Computed values

* Ba$_5$Rh$_2$Au (space group Fmmm), neutral Rh monovacancy (site 2 of 2), 32-atom simulation cell: r2SCAN+SOC near-Fermi-level density of states (DOS, window half-width ≈ 0.4 eV) 0.666 states/eV per atom
* ordered In$_{0.5}$Ga$_{0.5}$Se$_{0.5}$Te$_{0.5}$ (space group P3m1), 2D slab, 3 layers thick: r2SCAN+D3(BJ) (remark: doubtful) valence band maximum below the vacuum level 5.54 eV
* Mg$_2$AgGaSe$_4$ (space group I$\bar{4}$2m), (100) face, t$_{film}$ = 8.9 Å: mBEEF (remark: doubtful: it includes the strain energy of another functional's geometry) surface energy γ 0.70 J m-2
* In$_6$P$_2$As$_3$Sb (space group P3m1), neutral Sb-on-In antisite (site 3 of 6), 36-atom cell, chemical potentials of the pure elements: MACE-MPA-0 (machine-learned potential) E$_{form}$ 0.10 eV
* Ga$_4$Al$_3$Sb$_7$ (space group R3), Ga-site Zn (site 2 of 2), 1 out of 8: SevenNet-l3i5+D3(BJ) (machine-learned potential) substitution energy E$_{sub}$ 0.06 eV
* CrIr5 (space group P4/mmm), Ni substituting for Ir (site 2 of 3), 1 in 45: GGA-PBEsol substitution energy E$_{sub}$ 0.00 eV
* Au$_2$Cu (space group I4/mmm), (001) face, t$_{film}$ = 11.0 Å: GGA-PBEsol surface energy γ 0.99 J m-2
* Nb$_2$Zr$_2$B$_3$ (space group C2/m): optB88-vdW near-Fermi-level density of states (DOS, window half-width ≈ 0.4 eV) 0.466 states/eV per atom
* Pd$_2$Ag$_2$Al (space group I4/mmm), (110) face, t$_{film}$ = 6.1 Å: GGA-PBEsol surface energy γ 1.40 J m-2
* MgCo$_5$Ga$_4$ (space group P4/mmm): GGA-PBEsol elastic stiffness coefficient c$_{33}$ 253.8 GPa, elastic stiffness coefficient c$_{44}$ 118.1 GPa, Hill-averaged Poisson ratio 0.270, polycrystalline longitudinal sound velocity 5.906 km s⁻¹, speed of sound (shear waves, polycrystal) 3.318 km s⁻¹, θ$_D$ from the mean sound velocity 483.0 K
* Ir$_4$NiCuGa$_2$ (space group P4/mmm), neutral Ni-on-Ga antisite (site 2 of 2), 32-atom cell, chemical potentials of the pure elements: MACE-MPA-0 (machine-learned potential) E$_{form}$ 1.50 eV
* Sr$_4$Pd$_5$Zn$_3$ (space group P$\bar{6}$m2), Zn-site Mg (site 2 of 2), 1 out of 9: r²SCAN substitution energy E$_{sub}$ 0.38 eV
* NbWMo$_2$Te$_8$ (space group P$\bar{6}$m2), Te-site S (site 1 of 4), 1 out of 32: r²SCAN (remark: doubtful: the cells may differ in a second way, such as a distortion that only some of them made, so their differences needn't come from the stated change) near-Fermi-level density of states (DOS, window half-width ≈ 0.4 eV) 0.301 states/eV per atom
* TaRh (space group Pmma), Ta-site Zr (site 1 of 2), 1 out of 12: HSE near-Fermi-level density of states (DOS, window half-width ≈ 0.4 eV) 0.646 states/eV per atom
* CoPtSe$_4$, 2D slab: BEEF-vdW near-Fermi-level density of states (DOS, window half-width ≈ 0.4 eV) 0.793 states/eV per atom
* Co$_6$AlSi (space group P4/mmm), neutral Co monovacancy (next to 8 Co and 4 Si), 32-atom simulation cell: PBEsol+DMFT largest local d moment surviving at long times in the paramagnet 0.861 μB, largest instantaneous d-shell moment m$_{inst}$ 1.587 μB
* beta-WB (space group Cmcm), W-site Zr, 1 out of 14: HSE near-Fermi-level density of states (DOS, window half-width ≈ 0.4 eV) 0.299 states/eV per atom
* B2 CoSi, Co-site In, dopant: In, 3.12%: PBEsol+DMFT largest local d moment surviving at long times in the paramagnet 0.266 μB, largest instantaneous d-shell moment m$_{inst}$ 1.320 μB
* HfTa$_2$Nb$_2$ (space group R$\bar{3}$m), (10$\bar{1}$0) face, t$_{film}$ = 10.9 Å: HSE theoretical band gap 0.00 eV
* ordered In$_{0.2}$Ga$_{0.8}$P$_{0.2}$As$_{0.8}$ (space group Imm2), (100) face, t$_{film}$ = 8.1 Å: TASK valence band maximum below the vacuum level 5.11 eV
* Ti$_3$S$_5$Te (space group P31m): vdW-DF-cx near-Fermi-level density of states (DOS, window half-width ≈ 0.4 eV) 0.326 states/eV per atom
* MoFe2Pt3 (space group P4/mmm): HSEsol near-Fermi-level density of states (DOS, window half-width ≈ 0.2 eV) 0.419 states/eV per atom, spin polarization near E$_F$ -24.24 %, largest on-site spin moment 3.465 μB
* VOF (space group P41212), (001) surface, 9.1 Å film: HSE nearest-neighbor distance averaged over all atoms 1.891 Å, z$_{max}$ − z$_{min}$ of the slab's atomic positions 7.739 Å, separation of the closest pair of atoms 1.790 Å
* SrMoW$_5$S$_8$ (space group P1): MACE-MPA-0 (machine-learned potential) energy relative to the composition-weighted average of SrMo$_6$S$_8$ and SrW$_6$S$_8$ in their R$\bar{3}$ forms -7.752 meV/atom
* Co$_2$Si (space group Pnma): MVS near-Fermi-level density of states (DOS, window half-width ≈ 0.4 eV) 0.821 states/eV per atom, spin polarization near E$_F$ -57.15 %, largest on-site spin moment 1.099 μB
* α-MoB$_2$, Mo-site Al, 1 out of 8: DFT-LDA (remark: doubtful: it includes the strain energy of another functional's geometry) substitution energy E$_{sub}$ 0.76 eV
* Ga3Al3P5Sb (space group P3m1), neutral Al-on-Ga antisite (site 2 of 3), 36-atom cell, from the pure elements: r²SCAN E$_{form}$ -0.11 eV
* LiCuIn4P2S4 (space group Pmn21): PET-OMat-S (machine-learned potential) bulk modulus 52 GPa
* ordered Mg$_{0.8}$Zn$_{0.2}$In (space group P$\bar{1}$), neutral Mg self-interstitial, 30-atom cell, chemical potentials of the pure elements: PET-MAD-S 1.6 (machine-learned potential) (remark: doubtful: a label or description may not fit the structure that was computed) E$_{form}$ 0.51 eV
* Hf2S3Se (space group P21/m), sheet, 1 layer: r2SCAN+D3(BJ) E$_{form}$ -1.73 eV atom⁻¹
* SrPd2Al (space group Pmmn), (010) surface, 6.9 Å film: r²SCAN work function Φ 3.52 eV
* CoAsTe (space group P2$_1$3), (001) face, t$_{film}$ = 5.9 Å: GW (G0W0@r2SCAN) (remark: doubtful) theoretical band gap 0.94 eV